First-principles data

With DFT-PBEsol, we obtain for Ta_1 on Pd(100) (remark: the same calculation in r2SCAN+rVV10 missed its lab check on barriers; the adatom is metastable, as it's lower once it enters or rearranges the surface) a hopping diffusion barrier in the easiest direction of 2.063 eV and a barrier for exchange with a surface atom of 0.256 eV.
Calculations on Ar at an interstitial site in rhombohedral AlF3 with hybrid DFT (HSE06) (remark: a lower state may be missing; the carriers may be the host's own; a charge may not be stable; this method missed its lab check on levels) yield an emission width at 300 K (electron capture at charge +1) of 0.95 eV.
Calculations on Si-site vanadium adjacent to Si-site Ga in 4H-SiC (hk configuration on Si sites, total magnetic moment 0 μ_B for q = 0 and 1 μ_B for q = -1) with hybrid DFT (HSE06) (remark: such energies were too low in their lab check) yield a vertical emission energy if radiative (electron capture at charge 0) of 1.23 eV, a vertical photoionization energy (electron release from charge -1) of 1.95 eV, a vertical emission energy if radiative (hole capture at charge -1) of 1.19 eV and a vertical photoionization energy (hole release from charge 0) of 1.91 eV.
With PBE0-D3(BJ)/SMD//B3LYP-D4, we obtain for the aqueous oxidation of the Si-Ge bond of Si(OH)2-Ge on an edge of a ten-atom cage cut from silicon and capped with H, as on a (100) face, with Si elsewhere (a cluster model of SiGe) by peracetic acid (3 further explicit waters, etchant at 1 mol/L, multistep oxidation) (remark: this method missed its lab check; the change with temperature is unreliable; ωB97M-V's barriers for Ge and SiGe are far above those from measured etch rates) a log10 of the Eyring rate per bond in s⁻¹ (80 °C, 1 mol/L of etchant) of 1.5.
Calculations on the first intermediate in the aqueous cleavage of the Si-H bond of SiF3-H by water (helped by NH3) (3 further explicit waters, etchant at 1 mol/L, associative path; at this point: adduct) with ωB97M-V/SMD//B3LYP-D4 yield a Si-H Wiberg bond order (bond to the leaving group) of 0.83, an intrinsic atomic orbital charge on the central Si of 1.75 e, an intrinsic atomic orbital charge on the leaving H of -0.24 e and a Si-O Wiberg bond order (new bond) of 0.70.
With hybrid DFT (HSE06), we obtain for V_Ga close to the interface of Al2O3 on the Ga-terminated (001) face of GaAs (3.2 Å from interface 1 toward the GaAs bulk, top cation-terminated (001) GaAs/Al2O3 boundary, bonds to 4 As) (remark: one site in one model; a metastable level; not converged with the cell's size; this method missed its lab check) a transition level above valence band of GaAs (-2/-3) of 0.74 eV, a transition level below conduction band of GaAs (-2/-3) of 0.51 eV, a transition level above valence band of amorphous Al2O3 (-2/-3) of 3.49 eV and a transition level below conduction band of amorphous Al2O3 (-2/-3) of 1.95 eV.
With r2SCAN+rVV10, we obtain for an O vacancy near the a-HfO2/monolayer-WSe2 interface (layer: amorphous HfO2, distance from interface 1: 2.0 Å, bonded atoms: 3 Hf) (remark: one site in one model; shallow levels aren't counted; the defect moves or rebonds away from this site; includes a wider rearrangement of the stack; a lower structure may be missing) a stable charge across the gap of monolayer WSe2 of 2 e.
Calculations on Hf-site Sn adjacent to Hf-site Lu in monoclinic HfO2 (most stable geometry for each charge state) with hybrid DFT (HSE06) (remark: the supercell may bias an open shell's anisotropy; not checked against measurements) yield a lowest principal value of the elastic dipole (positive if it expands the crystal) (charge 0) of 5.0 eV, a middle principal value of the elastic dipole (positive if it expands the crystal) (charge 0) of 11.1 eV and a highest principal value of the elastic dipole (positive if it expands the crystal) (charge 0) of 13.6 eV.